Simulation summary

r2SCAN predicts that a neutral Se monovacancy (V_Se) (site 2 of 5) in a sheet of NbMo4SSe9 (30-atom supercell) has a near-Fermi-level density of states (DOS, window half-width ≈ 0.4 eV) of 0.435 states/eV per atom.
r2SCAN predicts that neutral Na on the Tl site (Na_Tl) (next to 4 K, 2 Na and 6 Tl) in rhombohedral K8Na3Tl13 intermetallic in R-3m (24-atom supercell) has a near-Fermi-level density of states (DOS, window half-width ≈ 0.4 eV) of 0.389 states/eV per atom.
rev-vdW-DF2 predicts that tetragonal Nb4SiBi2 in I4/mcm has a near-Fermi-level density of states (DOS, window half-width ≈ 0.4 eV) of 0.589 states/eV per atom.
HSE06 predicts that Au on the Rh site (Au_Rh) in rhombohedral Mg3YRhNi7 intermetallic in R3m (1/4 substitution) has a near-Fermi-level density of states (DOS, window half-width ≈ 0.4 eV) of 0.597 states/eV per atom.
LDA predicts that vanadium aluminum carbide MAX phase has a near-Fermi-level density of states (DOS, window half-width ≈ 0.4 eV) of 0.528 states/eV per atom.
PBEsol predicts that orthorhombic lithium iron oxide LiFeO3 in Pnna (remark: not the ground state) has a near-Fermi-level density of states (DOS, window half-width ≈ 0.4 eV) of 0.335 states/eV per atom, a spin polarisation of the electronic states near the Fermi level of 19.75 % and a maximum local spin moment of 2.079 μ_B.
PBEsol gives Cu on the Ag site (Cu_Ag) (5-fold site) in tetragonal Ba2Ag3GaAl4 intermetallic in P-4m2 (dopant: Cu, 6.67%) a near-Fermi-level density of states (DOS, window half-width ≈ 0.4 eV) of 0.568 states/eV per atom.
HSE06 predicts that HfZrCS in P-3m1 has a near-Fermi-level density of states (DOS, window half-width ≈ 0.4 eV) of 0.177 states/eV per atom.
r2SCAN+rVV10 gives rhombohedral Sc4RuCu2Zn intermetallic in R-3m a near-Fermi-level density of states (DOS, window half-width ≈ 0.4 eV) of 0.625 states/eV per atom.
BEEF-vdW predicts that Pd on the Ag site (Pd_Ag) in trigonal AgCuAl3 intermetallic in P-3m1 (1/8 substitution) has a near-Fermi-level density of states (DOS, window half-width ≈ 0.4 eV) of 0.290 states/eV per atom.
LDA predicts that C substituting for O in Sc3ZnO in P63/m (1 in 6) has a near-Fermi-level density of states (DOS, window half-width ≈ 0.4 eV) of 0.847 states/eV per atom.
WC gives cubic hafnium iridium boride Hf2Ir6B in Fm-3m a near-Fermi-level density of states (DOS, window half-width ≈ 0.4 eV) of 0.370 states/eV per atom.